DFT-r2SCAN predicts that BaBiKO6W (space group R3) has a calculated least direct gap of 2.48 eV.

DFT-HSE06 predicts that Li2O6TeZr (space group R3) has a calculated least direct gap of 5.21 eV and a calculated band gap with spin-orbit coupling of 4.87 eV. Experiment gives it a band gap of 4.06 eV.

DFT-HSE06 predicts that Ba4CuHf2O9ScSe (space group P4/nmm) has a calculated least direct gap of 2.86 eV and a calculated band gap with spin-orbit coupling of 2.77 eV.

DFT-HSE06 gives As4Ga2MgSn (space group I-42m) a calculated least direct gap of 1.17 eV.